formula & space group & system & functional & remark & result \\
\hline
ZrTi3N4 & Cmmm & O substituting for N (next to 5 Ti and 1 Zr), 25% O & WC & - & near-Fermi-level density of states (DOS, window half-width ≈ 0.4 eV) 0.390 states/eV per atom \\
Hf$_{2}$Ti$_{3}$VN$_{6}$ & Pm & O$_{N}$ defect (next to 2 Hf, 2 Ti and 2 V), 1/12 substitution & DFT-r2SCAN & doubtful: two programs disagree under PBEsol & near-Fermi-level density of states (DOS, window half-width ≈ 0.4 eV) 0.380 states/eV per atom; total spin magnetic moment of the cell 3.745 μ_B; largest local spin magnetic moment μ$_{spin}$ 1.882 μ_B \\
TiNbCo$_{8}$Cu$_{2}$ & Cm & Zn$_{Cu}$ defect (next to 12 Co, 3 Cu and 1 Nb), 1/6 substitution & DFT-r2SCAN & doubtful & near-Fermi-level density of states (DOS, window half-width ≈ 0.4 eV) 0.959 states/eV per atom; spin polarization P close to the Fermi level -43.86 %; total spin magnetic moment of the cell 34.82 μ_B; largest local spin magnetic moment μ$_{spin}$ 1.928 μ_B \\
ordered W$_{0.2}$Mo$_{0.8}$Ge$_{2}$ & Fmmm & Bi$_{Ge}$ defect (next to 5 Ge, 2 Mo and 3 W), 1/30 substitution & r2SCAN+SOC & - & near-Fermi-level density of states (DOS, window half-width ≈ 0.4 eV) 0.224 states/eV per atom \\